Computed values

VAlGe [Fdd2, #43]; r²SCAN; unscreened plasma frequency 2.68 eV; rms Fermi velocity ⟨v_F²⟩^(1/2) 3.77 ×10⁵ m/s; interconnect figure of merit ρλ 27.5 ×10⁻¹⁶ Ω m²; minimum plasma frequency 2.42 eV; max. plasma freq. 3.04 eV; best-axis ρλ 20.2 ×10⁻¹⁶ Ω m²
Ca2Pt4ZnGe3 [P-4m2]; r²SCAN; unscreened plasma frequency 4.52 eV; rms Fermi velocity ⟨v_F²⟩^(1/2) 5.46 ×10⁵ m/s; interconnect figure of merit ρλ 13.7 ×10⁻¹⁶ Ω m²; minimum plasma frequency 3.23 eV; max. plasma freq. 5.04 eV; best-axis ρλ 10.7 ×10⁻¹⁶ Ω m²